insertion reaction of Ga(CH₃) with the H₃C–SiH₃ σ bond by CCSD(T) at the basis limit -> insertion barrier height 139.45 kJ/mol, reaction energy E_rxn -58.50 kJ/mol, singlet–triplet splitting of the attacking species 222.51 kJ/mol
insertion reaction of AlI with the H₃C–SiH₃ σ bond by CCSD(T) at the basis limit -> insertion barrier height 171.63 kJ/mol, reaction energy E_rxn -72.66 kJ/mol